| Crystal | Symmetry | Case | Theory | Remark | Result |
|---|---|---|---|---|---|
| Pt2Ni2SiGe3 | Pm | - | DFT-r2SCAN | - | density of states within about 0.2 eV of the Fermi energy 0.353 states/eV per atom |
| Zr2CN | No. 12 | - | DFT-r2SCAN | - | theoretical density 6.878 g/cm^3; average distance from each atom to its closest neighbor 2.309 Å; a 10.91 Å; unit cell dimension b 3.290 Å; unit cell dimension c 5.696 Å; lattice angle β of the conventional cell 100.0 degrees |
| RuNiGe4 | No. 166 | - | PET-MAD-S 1.6 (machine-learned potential) | - | volume per atom 16.0 Å³ per atom |
| TlCuMnO2 | No. 62 | - | PBE+U | - | total magnetic moment per atom 0.00 μ_B/atom |
| Lu2SSe2 | No. 187 | - | MACE-MPA-0 (machine-learned potential) | - | ΔHf -1.67 eV/atom |
| NiHfO3 | No. 148 | - | DFT-PBE | - | single-crystal elastic constant C44 67.59 GPa; maximum spin magnetic moment on a single atom 1.572 μB; polycrystalline Poisson's ratio ν (Hill average) 0.321; isotropic aggregate VP 5.481 km s⁻¹; vt (polycrystal) 2.816 km s⁻¹; θD from the mean sound velocity 415.7 K |
| Hf2Se3Te | No. 164 | P-3m1 ordered phase, 25% dissimilar pairs | PBE+D3(BJ) | - | volume per atom 25.3 Å³ per atom |
| PbSO4 | Pmn21 | - | DFT-PBE | doubtful | hole effective mass mh* harmonically averaged over directions 0.819 m_e |